Calculated properties

Compound	Case	Method	Remark	Result
amorphous mixed oxide of indium, gallium and zinc in the atomic proportions 2:3:1	Zn atom (bonded to 4 O; 2.24 Å from the defect) at an O vacancy (charge +2; the missing O was bonded to 1 In, 2 Ga and 1 Zn; nearest metals Zn at 2.2 Å, Ga at 2.3 Å, Ga at 2.3 Å, In at 2.5 Å and Ga at 3.3 Å)	r²SCAN	such values missed their lab check; a learned potential made the glass; includes a lasting rearrangement of the glass	C_Q(⁶⁷Zn) 25.0 MHz; ηQ 0.39
amorphous indium-zinc oxide (1:2 In:Zn)	Zn atom (bonded to 4 O; 2.37 Å from the defect) at interstitial H (charge +1; as a hydroxyl; nearest metals Zn at 2.3 Å, Zn at 2.4 Å, Zn at 2.5 Å, In at 2.6 Å and Zn at 2.7 Å)	r²SCAN	such values missed their lab check; a learned potential made the glass; includes a lasting rearrangement of the glass	C_Q(⁶⁷Zn) -15.7 MHz; ηQ 0.56
amorphous gallium-zinc oxide (1:2 Ga:Zn)	Zn atom (bonded to 4 O; 3.71 Å from the defect) at an O vacancy holding one H (charge -1; as H on metal; the missing O was bonded to 1 Ga and 3 Zn; nearest metals Zn at 1.7 Å, Ga at 1.9 Å, Zn at 1.9 Å, Zn at 2.0 Å and Zn at 3.5 Å)	LAK on r²SCAN geometries	such values missed their lab check; a learned potential made the glass; it may ionize in a larger cell; metals trap two of the electrons, and in HSE06 such forms are almost never as stable as charge +1	C_Q(⁶⁷Zn) 19.5 MHz
amorphous indium-zinc oxide (1:3 In:Zn)	Zn atom (bonded to 4 O; 3.38 Å from the defect) at an O vacancy holding one H (charge -1; as H on metal; the missing O was bonded to 2 In and 1 Zn; nearest metals Zn at 1.9 Å, In at 2.1 Å, In at 2.2 Å, Zn at 2.6 Å and Zn at 2.9 Å)	r²SCAN	such values missed their lab check; a learned potential made the glass; it may ionize in a larger cell; metals trap two of the electrons, and in HSE06 such forms are almost never as stable as charge +1	C_Q(⁶⁷Zn) 48.4 MHz; ηQ 0.14
amorphous Ga-Zn oxide (Ga:Zn = 1:5)	Zn atom (bonded to 5 O; to 4 O without the defect; 3.99 Å from the defect) at interstitial H (charge -1; as a hydroxyl; nearest metals Zn at 2.3 Å, Zn at 2.4 Å, Zn at 2.6 Å, Ga at 2.6 Å and Zn at 2.6 Å)	r²SCAN	such values missed their lab check; a learned potential made the glass; metals trap two of the electrons, and in HSE06 such forms are almost never as stable as charge +1; includes a lasting rearrangement of the glass	C_Q(⁶⁷Zn) -25.5 MHz; ηQ 0.42
amorphous indium-zinc oxide (2:1 In:Zn)	Zn atom (bonded to 3 O at 1.87 to 1.97 Å), defect-free, quenched sample 6	HSE06 on r²SCAN geometries	such values missed their lab check; a learned potential made the glass	C_Q(⁶⁷Zn) 50.0 MHz
amorphous mixed oxide of indium, gallium and zinc in the atomic proportions 2:1:3	Zn atom (bonded to 4 O; 4.00 Å from the defect) at an O vacancy (charge 0; the missing O was bonded to 1 In and 2 Zn; nearest metals Zn at 1.2 Å, In at 1.8 Å, Zn at 2.5 Å, Zn at 3.3 Å and Zn at 3.3 Å)	r²SCAN	such values missed their lab check; a learned potential made the glass	C_Q(⁶⁷Zn) -9.9 MHz; ηQ 0.68
amorphous indium-zinc oxide (1:5 In:Zn)	Zn atom (bonded to 4 O; 3.89 Å from the defect) at two interstitial H from a split H2 (charge 0; as one H on metal and a hydroxyl; the metals nearest to either H are Zn at 1.6 Å, Zn at 2.4 Å, Zn at 2.5 Å, In at 2.6 Å and In at 2.7 Å)	LAK on r²SCAN geometries	such values missed their lab check; a learned potential made the glass; includes a lasting rearrangement of the glass; the sign means little, as η is near 1	C_Q(⁶⁷Zn) 12.6 MHz
amorphous mixed oxide of indium, gallium and zinc in the atomic proportions 3:2:1	Zn atom (bonded to 5 O; 3.83 Å from the defect) at an O vacancy (charge +2; the missing O was bonded to 1 In, 2 Ga and 1 Zn; nearest metals Zn at 2.4 Å, Ga at 2.5 Å, In at 2.8 Å, Ga at 2.9 Å and Ga at 3.5 Å)	r²SCAN	such values missed their lab check; a learned potential made the glass	C_Q(⁶⁷Zn) 12.5 MHz; ηQ 0.56
amorphous gallium-zinc oxide (1:1 Ga:Zn)	Zn atom (bonded to 4 O; 3.54 Å from the defect) at an O vacancy holding two H (charge 0; as two H on metals; the missing O was bonded to 2 Ga and 1 Zn; nearest metals Ga at 1.7 Å, Ga at 2.0 Å, Zn at 2.4 Å, Zn at 3.0 Å and Zn at 3.3 Å)	r²SCAN	such values missed their lab check; a learned potential made the glass	C_Q(⁶⁷Zn) 25.1 MHz; ηQ 0.56
amorphous mixed oxide of indium, gallium and zinc in the atomic proportions 1:1:2	Zn atom (neighbours O at 2.03, 2.03, 2.05 and 2.15 Å; H at 1.76 Å; nearest metal Zn at 2.75 Å; 1.76 Å from the defect) at interstitial H (charge -1; as H on metal; nearest metals Zn at 1.8 Å, Zn at 1.8 Å, Zn at 2.5 Å, Zn at 2.7 Å and In at 3.0 Å)	HSE06 on r²SCAN geometries	such values missed their lab check; a learned potential made the glass; usually not the lowest form at this charge	C_Q(⁶⁷Zn) 12.2 MHz; ηQ 0.25
amorphous mixed oxide of indium, gallium and zinc in the atomic proportions 1:1:4	Zn atom (bonded to 4 O; 2.81 Å from the defect) at an O vacancy holding one H (charge +1; as H on metal; the missing O was bonded to 1 Ga and 2 Zn; nearest metals Ga at 1.8 Å, Zn at 2.1 Å, Zn at 2.8 Å, Zn at 3.2 Å and Zn at 3.3 Å)	LAK on r²SCAN geometries	such values missed their lab check; a learned potential made the glass	C_Q(⁶⁷Zn) -32.2 MHz